Calculated properties

| Formula | System | Method | Remark | Result |
|---|---|---|---|---|
| free-standing (100) slab of tetragonal (P42/nmc) ZrO2 with 8 cation layers | 3 adsorbed NH3 per face per 37 Å² surface unit cell, indices based on a 3.6 × 3.6 × 5.2 Å unit cell | PBEsol on r2SCAN+rVV10 geometries | not checked against measurements; rough, as the bare film leaves this phase | energy change from the bare film (per NH3 taken up, negative if favorable) -0.729 eV |
| a free-standing (110) film of 6 cation layers cut from tetragonal (P42/nmc) HfO2 | indexed on a 3.6 × 3.6 × 5.2 Å cell, with 1 × (O added as a peroxide) on each face per 26 Å² cell | r2SCAN on r2SCAN+rVV10 geometries | not checked against measurements; it may have no barrier to the lower form; the bare film was held to its symmetry; only metastable | energy change from the bare film (per O added as a peroxide, taking up O2, negative if favorable) -0.124 eV |